Computed values

r2SCAN+rVV10 predicts that As3Cd2PSn2 (C2, #5) has an electron DOS effective mass of 0.025 m_e, an effective DOS Nc (T = 300 K) of 9.7e+16 cm^-3, an energy difference between the first and second conduction bands of 1.30 eV, an effective mass of a hole (m*h) of 0.31 m_e, a mdh* of 0.40 m_e and a valence-band effective DOS at room temperature of 6.3e+18 cm^-3.

r²SCAN predicts that GeNZr3 (Cmcm, #63) has a stiffness matrix element C11 of 265 GPa, a stiffness matrix element C12 of 124 GPa, a stiffness matrix element C13 of 112 GPa, a stiffness matrix element C22 of 234 GPa, a stiffness matrix element C23 of 104 GPa and a stiffness matrix element C33 of 324 GPa.

r²SCAN gives CaMoN3 (C2/m, #12) a Mo quadrupolar coupling constant CQ (absolute value) of 7.01 MHz and a highest pure quadrupole resonance frequency of molybdenum of 1.98 MHz.

r2SCAN + spin-orbit coupling gives F5MgSb (P21/c, #14) an electronic band gap at the r2SCAN+SOC level of 4.67 eV.

r2SCAN+rVV10 gives Sb2Te (Cmcm, #63) an avg. Bader charge (Sb) of 0.14 e and an avg. Bader charge (Te) of -0.29 e.

HSE gives CsGaVF6 (P312) a magnitude of the largest V magnetic moment within atomic spheres of 2.29 μ_B.

r²SCAN gives CoRhScTi (P4mm, #99) an E_form of -0.67 eV/atom.

r²SCAN gives Dy3Ga2Ni6 (Im-3m, #229) a 5d orbital population per Dy atom (occupied states) of 2.3, a Dy 5d-band center vs. EF (occupied states) of -2.51 eV, a 3d orbital population per Ni atom (occupied states) of 8.9, a Ni 3d-band center vs. EF (occupied states) of -2.03 eV, a 4s orbital population per Ga atom (occupied states) of 1.2 and a Ga 4s-band center vs. EF (occupied states) of -7.37 eV.

r2SCAN+U+rVV10 gives Br5MnNp (C2/c, #15) a Mn spin moment magnitude (with SOC) of 4.44 μ_B, a Np spin moment magnitude (with SOC) of 3.65 μ_B and a total spin magnetic moment with spin-orbit coupling of 8.88 μB per formula unit.

r²SCAN gives Er3Os (Pnma, #62) a compression modulus of 73 GPa.

r2SCAN+U gives Co2CrO24P6Ti3 (R3, #146) a distance to the convex hull of 11 meV/atom and a calculated density of 3.37 g/cm^3.

r²SCAN predicts that Ca5InGa4 (P4/mmm) has an interband ε2 at 0.5 eV of 12, an interband ε2 at 0.75 eV of 12, an interband ε2 at 1 eV of 13, an interband ε2 at 1.25 eV of 17, an interband ε2 at 1.5 eV of 20 and an interband ε2 at 2 eV of 11.

r²SCAN gives plutonium dodecaboride (Fm-3m, #225) a compression modulus of 224 GPa.

r²SCAN predicts that CuAgZn (P4/nmm) has a shear modulus G of 34.5 GPa, a modulus of elasticity of 94.5 GPa, a Poisson's ratio σ of 0.37, a calculated density of 9.30 g/cm^3, a bulk modulus of elasticity of 120 GPa and a universal anisotropy index (5G_V/GR + KV/KR − 6) of 5.3.

r2SCAN+rVV10 shifted to the HSE06 gap predicts that C4H8N4 (P21/c, #14) has a long-wavelength refractive index of 1.66, an optical permittivity ε_opt of 2.75, a refractive index n (λ = 589 nm) of 1.68, a birefringence in the long-wavelength limit of 0.150, an optical birefringence at 589 nm of 0.160 and an Abbe number of 47.

HSE gives KSb(NO3)F3 (Pbca) a theoretical smallest direct band-gap energy Eg,dir of 4.79 eV, a theoretical Eg (with SOC) of 4.75 eV and a theoretical direct band gap with SOC of 4.79 eV.